Computed values

r2SCAN with HSE06 band edges gives Ru on Hf's site in HfO2 [Pca21] a zero-phonon line for electron capture in charge state 0 of 3.21 eV, a d$_{FC}$ (electron capture, initial charge state 0) of 0.90 eV, an avg. phonon energy (e⁻ capture at q = 0) of 67 meV, a Huang–Rhys factor S (lower bound, electron capture, q = 0) of 13.5, a classical activation energy for non-radiative electron capture by a centre of charge 0 of 1.49 eV and a luminescence peak if a centre of charge 0 captures an electron radiatively of 2.32 eV.
r2SCAN with HSE06 band edges gives a W$_{\mathrm{La}}$ center in low-temperature La$_2$WO$_6$ (site 4a: 0.07 0.08 0.92) (remark: further charges may be stable) a zero-phonon line for hole capture in charge state +1 of 3.54 eV, a structural relaxation energy after a defect of charge +1 captures a hole of 0.86 eV, an average phonon energy for hole capture in charge state +1 of 70 meV, a peak photon energy emitted if hole capture by the +1 charge state is radiative of 2.68 eV and a free-to-bound emission linewidth at room temperature (hole capture in charge state +1) of 0.62 eV.
r2SCAN with HSE06 band edges gives an O$_{\mathrm{i}}$ center in LuBiO$_3$ (lutetium bismuth oxide) [C2/c] a zero-phonon line for hole capture in charge state -1 of 2.10 eV, a structural relaxation energy after a defect of charge -1 captures a hole of 1.63 eV, an average phonon energy for hole capture in charge state -1 of 16 meV, a lower limit of the Huang-Rhys parameter for hole capture at q = -1 of 99.9 and a classical NMP hole-capture barrier (initial charge state -1) of 0.04 eV.
r2SCAN with HSE06 band edges gives a Ni$_{\mathrm{Ta}}$ center in Sr$_2$InTaO$_6$ (strontium indium tantalum oxide) [P2$_1$/c] (remark: further charges may be stable) a zero-phonon line for electron capture in charge state -1 of 3.03 eV, a d$_{FC}$ (electron capture, initial charge state -1) of 0.89 eV, an avg. phonon energy (e⁻ capture at q = -1) of 68 meV, a Huang–Rhys factor S (lower bound, electron capture, q = -1) of 13.2, a classical activation energy for non-radiative electron capture by a centre of charge -1 of 1.28 eV and a luminescence peak if a centre of charge -1 captures an electron radiatively of 2.14 eV.
r2SCAN with HSE06 band edges predicts that a H$_{\mathrm{i}}$ center in GeSi$_3$O$_8$ [P3$_2$21] has a zero-phonon line for hole capture in charge state 0 of 4.01 eV, a structural relaxation energy after a defect of charge 0 captures a hole of 2.25 eV, an average phonon energy for hole capture in charge state 0 of 71 meV, a lower limit of the Huang-Rhys parameter for hole capture at q = 0 of 31.8, a classical NMP hole-capture barrier (initial charge state 0) of 0.35 eV and a peak photon energy emitted if hole capture by the 0 charge state is radiative of 1.77 eV.
r2SCAN with HSE06 band edges gives a Mn$_{\mathrm{Sn}}$ center in Sn$_2$O(SO$_4$) [P$\bar{4}$2$_1$c] (8e (0.01, 0.16, 0.13)) (remark: further charges may be stable) a zero-phonon line for electron capture in charge state +1 of 3.24 eV, a d$_{FC}$ (electron capture, initial charge state +1) of 1.57 eV, an avg. phonon energy (e⁻ capture at q = +1) of 64 meV, a classical activation energy for non-radiative electron capture by a centre of charge +1 of 0.45 eV, a luminescence peak if a centre of charge +1 captures an electron radiatively of 1.67 eV and a FWHM at room temperature of the luminescence from electron capture by a centre of charge +1 of 0.81 eV.
r2SCAN+rVV10 with HSE06 band edges gives a Mg$_{\mathrm{Ge}}$ center in GeO [Pca2$_1$] (remark: further charges may be stable) a zero-phonon line for hole capture in charge state -2 of 1.89 eV, a structural relaxation energy after a defect of charge -2 captures a hole of 0.56 eV, an average phonon energy for hole capture in charge state -2 of 37 meV, a peak photon energy emitted if hole capture by the -2 charge state is radiative of 1.33 eV and a free-to-bound emission linewidth at room temperature (hole capture in charge state -2) of 0.43 eV.
r2SCAN with HSE06 band edges gives an Al$_{\mathrm{i}}$ center in GaAl$_2$As$_3$ (gallium aluminum arsenide) [Cc] (remark: further charges may be stable) a zero-phonon line for electron capture in charge state +3 of 1.30 eV, a d$_{FC}$ (electron capture, initial charge state +3) of 0.09 eV, a luminescence peak if a centre of charge +3 captures an electron radiatively of 1.21 eV and a FWHM at room temperature of the luminescence from electron capture by a centre of charge +3 of 0.16 eV.